{"formula": "isolated slab of 8 cation layers cleaved from bulk rutile TiO₂ (P42/mnm) along the (100) plane", "case": "pristine surface", "xc": "PBEsol on r2SCAN+rVV10 geometries", "remark": "not checked against measurements; these methods wrongly put other TiO2 phases below rutile", "excess energy over the rutile-type (P42/mnm) bulk crystal [meV per cation]": 172.3}
{"formula": "non-crystalline In–Ga–Zn oxide with [In]:[Ga]:[Zn] = 10:1:1", "case": "O atom (bonded to 2 In and 1 Ga; 1.91 Å from the defect) at interstitial H (charge +1; as a hydroxyl; nearest metals In at 2.5 Å, In at 2.7 Å, Ga at 2.7 Å, In at 2.8 Å and In at 2.9 Å)", "xc": "r2SCAN", "remark": "not checked against measurements; a learned potential made the glass; includes a lasting rearrangement of the glass; without the cell's charged background, about 0.2 eV higher per unit of positive charge; with the core hole its sign may differ", "initial-state chemical shift of the O 1s binding energy from its mean in the defect-free film [eV]": 0.54, "O 1s BE shift (initial state only, same atom, defective minus pristine) [eV]": 0.39}
{"formula": "ZnSe", "sg": "F-43m", "case": "1/2⟨110⟩{001} edge dislocation, 1/2⟨110⟩(001) slip system, line along ⟨110⟩, most stable core structure found, dipole array with a core–core distance of 19 Å", "xc": "HSE06 on r2SCAN geometries", "remark": "not checked against measurements; the crystal between the cell's cores is strongly sheared", "mean line energy of the Se and Zn cores, including core and elastic contributions [eV/Å]": 1.012}
{"formula": "amorphous HfO2 and amorphous SiO2 between TiN(001) electrodes with 1.7 more O per nm²", "case": "added O atom (bonded to 1 Ti at 1.70 Å and 1 Si at 1.81 Å with an angle of 160°; 2.0 Å into the amorphous SiO2 from the electrode's outer plane) at interstitial O (2.0 Å into the amorphous SiO2 from the electrode's outer plane) in a stack", "xc": "PBEsol ΔSCF on r2SCAN geometries", "remark": "atoms' shifts narrowly missed their lab check; one small model of the interface; the oxide's binding energies are probably too high", "E_B(O 1s) relative to E_F, calibrated to one measured peak [eV]": 529.74}
{"formula": "decomposition of adsorbed hexafluoroacetylacetonate to adsorbed CF₃C(O)CC(CF₃)O and adsorbed H on Ir(211)", "case": "hfac: hexafluoroacetylacetonate", "xc": "harmonic transition-state theory on rev-vdW-DF2", "remark": "this method missed its lab check on barriers", "lg(k_fwd/s⁻¹) at 200 °C": 5.7, "lg(k_fwd/s⁻¹) at 300 °C": 7.0, "lg(k_fwd/s⁻¹) at 400 °C": 7.9, "log10 of the reverse rate coefficient in s⁻¹ per surface site at 300 °C, for unit coverages of the reacting species": 3.8}
{"formula": "interstitial H in amorphous In-Ga-Zn oxide (In:Ga:Zn = 3:1:2)", "case": "168-atom sample no. 1", "xc": "DD-PBE0", "remark": "a learned potential made the glass; not checked against measurements", "position of the (+1/-1) defect level below the bottom of the conduction band (energetically most favourable site for each charge, hydride centres only at -1) [eV]": -0.78, "thermodynamic (+1/-1) level measured downwards from the conduction band minimum, with the site optimized separately for each charge state [eV]": -0.67}
{"formula": "CaNiH3", "sg": "Pm-3m", "case": "r2SCAN structure", "xc": "r2SCAN + Boltzmann transport with a constant mean free path", "remark": "this method missed its lab check", "ordinary low-field Hall coefficient R_H at 295 K (negative for electrons) [×10⁻¹⁰ m³/C]": 1.57}
{"formula": "gaseous W(NH2)3", "case": "name: triamidotungsten", "xc": "B2GP-PLYP-D3(BJ)//ωB97X-D3(BJ)", "electronic energy of the doublet relative to the quartet [eV]": 0.18}
{"formula": "clean (0001) surface of cobalt", "case": "tricarbonyl(trimethylenemethane)ruthenium adsorbed on a full inhibitor layer of bis(dimethylamino)dimethylsilane (bound by SiMe2(NMe2)2 → SiC6H17N2* + ½ H2; 0.7 per nm²), surface cell area 1.47 nm²", "xc": "r2SCAN+rVV10", "remark": "not checked against measurements", "molecular adsorption energy (negative if bound) [eV]": -2.12}
{"formula": "the gas-phase dissociative electron attachment e⁻ + CH2(SiH3)2 → SiH3CH2SiH2 + H⁻", "case": "parent molecule: 1,3-disilapropane", "xc": "CCSD(T)//ωB97X-D3(BJ)", "remark": "not checked against measurements", "thermochemical threshold E_th(0 K) [eV]": 3.18}
{"formula": "gas-phase reaction [In(NEt2)3]2 → 2 In(NEt2)3", "xc": "a collision-limit estimate on r2SCAN-D4//PBE0-D3(BJ)", "remark": "not checked against measurements", "log10 of the upper limit to the high-pressure-limit rate constant (s⁻¹) at 200 °C": 4.8, "log10 of the upper limit to the high-pressure-limit rate constant (s⁻¹) at 300 °C": 7.8, "log10 of the upper limit to the high-pressure-limit rate constant (s⁻¹) at 400 °C": 9.9}
{"formula": "freestanding 6-cation-layer (-201) slab cleaved from bulk C2/m β-Ga₂O₃", "case": "indices based on a 12.2 × 3.0 × 5.8 Å unit cell, 2×1 supercell, coverage of 1 H₂O per 45 Å² on each side", "xc": "PBEsol on r2SCAN+rVV10 geometries", "remark": "not checked against measurements; sensitive to the arrangement of H", "unsigned vacuum potential jump ΔV_vac between opposite faces [eV]": 0.01}
{"formula": "HfO2", "sg": "Pca21", "case": "Ti on Hf's site, in its lowest form at each charge", "xc": "DD-r2SCAN", "remark": "the supercell may bias an open shell's anisotropy; not checked against measurements", "biaxial strain coefficient of the formation energy ((001) plane, tensile strain positive) in charge state -1, Fermi energy at the valence-band maximum [meV/%]": 34, "formation energy strain slope, uniaxial tension ∥ [100], q = -1, E_F − E_VBM = 0 [meV/%]": 24}
{"formula": "GeSi₃", "sg": "P-4m2", "case": "Te replacing Ge, ordered alloy, chemical potentials referenced to the elemental phases", "xc": "r2SCAN with HSE06 band edges", "remark": "not checked against measurements", "E_form (E_F at midgap) [eV]": 1.79, "equilibrium charge state for a mid-gap Fermi level [e]": 2}
{"formula": "Ru(0001) fully covered with fcc-site H", "case": "O atom (in HO4Ru; bonded to H and Ru) of reacted RuO4 (turned into HO4Ru (with H from the slab, on Ru)), θ = 0.99 nm⁻²", "xc": "PBEsol ΔSCF on r2SCAN+rVV10 geometries", "remark": "its lab check passed, but had no case like this; other products may be lower", "E_B(O 1s) (E_F = 0, calibrated to one experimental line) [eV]": 530.71}
{"formula": "InAs (F-43m) with Si on 3.12% of the In sites (5.6×10²⁰ cm⁻³)", "case": "periodic array of neutral dopants, at the undoped r2SCAN+rVV10 lattice, no spin-orbit coupling", "xc": "TASK on r2SCAN geometries", "remark": "not checked against measurements", "doping-induced valence band edge shift (aligned at the host cores) [eV]": -0.059, "valence-band-edge spectral weight after doping [%]": 97, "Si character at the top of the valence band [%]": 0.3, "energy shift of the bottom of the conduction band on doping, with the cores of the host atoms lined up [eV]": -0.137, "Bloch character retained by the conduction band edge [%]": 95, "atom-projected weight of Si at the conduction band edge E_C [%]": 2.6}